Crystal & Symmetry & System & measured & Theory & Remark & Result \\
\hline
MnCo$_{5}$Ga$_{4}$ & No. 123 & - & - & DFT-PBEsol & - & E$_{form}$ -0.3 eV per atom \\
MgSnBr$_{6}$ & No. 149 & - & - & DFT-HSE06 & - & E$_{form}$ -1.0 eV per atom \\
La$_{2}$MnFeO$_{6}$ & No. 148 & - & - & SCAN & - & N(E) within ~0.2 eV of E$_{F}$ 0.169 states/eV per atom; spin polarization near the Fermi level -99.02 %; maximum atom-resolved spin moment 3.585 μ_B \\
hexagonal cadmium telluride & - & applied [11-20]–[1-100] shear of +2.4% & unstrained CdTe (F-43m): electron mass 0.11 m_e (density-of-states) & DFT-r2SCAN & - & average electron effective mass 0.09 mₑ \\
Cs$_{3}$Au$_{2}$I & No. 15 & - & - & DFT-r2SCAN & - & volume 52 Å³ per atom \\
ScPb$_{2}$TaO$_{6}$ & No. 123 & at a pressure of 8 GPa & - & DFT-r2SCAN & doubtful & orientationally averaged effective hole mass (harmonic average) 0.493 mₑ \\
SrRhH$_{6}$ & No. 166 & - & - & DFT-HSE06 & - & volume 10 Å³ per atom \\
Cu$_{8}$InSn$_{2}$ & No. 12 & - & - & DFT-PBEsol & - & lowest zone-centre optic mode frequency (negative when imaginary) 60.57 cm⁻¹ \\
Heusler TiFe$_{2}$Ga & - & biaxial ε$_{∥}$ = +0.75%, (001) plane & - & DFT-PBEsol & - & average Fermi velocity 1.965 10⁵ m/s; spin polarization near the Fermi level -80.87 %; maximum atom-resolved spin moment 0.592 μ_B; ΔE vs. the undeformed cell 1.222 meV atom⁻¹; mean in-plane normal stress in the tension-positive convention 2.476 GPa \\
krypton & No. 225 & - & Kr (solid, Fm-3m): electron mass 0.5 m_e (from Wannier series of methyl iodide impurity, impurity absorption spectra) & LDA+SOC & - & average electron effective mass 0.51 mₑ \\
NbRh3B & Pm-3m & - & - & PET-MAD-S 1.6 (machine-learned potential) & - & volume 14 Å³ per atom \\
BaHSI & P63mc & - & - & SevenNet-0 (machine-learned potential) & - & bulk modulus 14 GPa \\
BaBiN$_{3}$ & No. 221 & - & - & DFT-r2SCAN & - & bulk modulus 98 GPa \\
CoO$_4$Re & Cmmm & - & - & LDA+U & - & N(E) within ~0.2 eV of E$_{F}$ 0.389 states/eV per atom \\
Cd$_{3}$BeS$_{2}$Te$_{2}$ & No. 6 & biaxial ε$_{∥}$ = +1.5%, (001) plane & - & DFT-r2SCAN & - & volume 27 Å³ per atom \\
iron antimonate & No. 109 & - & - & DFT-r2SCAN & - & volume 11 Å³ per atom \\
CuCd$_{2}$ScTe$_{4}$ & No. 121 & with the lattice vectors of CuCd$_{2}$GaTe$_{4}$ & - & DFT-PBEsol & - & modulus of rigidity (Hill average) 8.55 GPa; Hill Young's modulus E$_{H}$ 24.44 GPa; stiffness matrix element C11 64.66 GPa; stiffness matrix element C12 54.81 GPa; stiffness matrix element C13 53.18 GPa \\
C$_{12}$H$_{4}$I$_{4}$Se$_{2}$S$_{4}$ & No. 2 & - & - & HSE06+D3(BJ) & doubtful: the gap is so narrow that the bands may be inverted & average electron effective mass 0.70 mₑ \\
Sr3SiH2 & Cmcm & - & - & r2SCAN+rVV10 & - & E$_{form}$ -0.5 eV per atom \\
CuCrO2 & P63/mmc & spins up-down-up-down & - & DFT-HSE06 & - & net magnetization 0.0 Bohr magnetons per atom \\
Ga$_{8}$P$_{7}$Sb & No. 121 & biaxial ε$_{∥}$ = -0.8%, (001) plane & - & DFT-HSE06 & - & computed VBM–CBM gap 1.8 eV \\
Ta2SiGe & Pmc21 & - & - & DFT-PBEsol & - & E$_{form}$ -0.3 eV per atom \\
C$_{10}$H$_{4}$Cl$_{2}$N$_{2}$S & No. 2 & at a pressure of 1.5 GPa & - & rVV10 & doubtful & average electron effective mass 1.88 mₑ \\
alane & No. 167 & at a pressure of 5 GPa & - & DFT (LDA) & - & orientationally averaged effective hole mass (harmonic average) 0.816 mₑ \\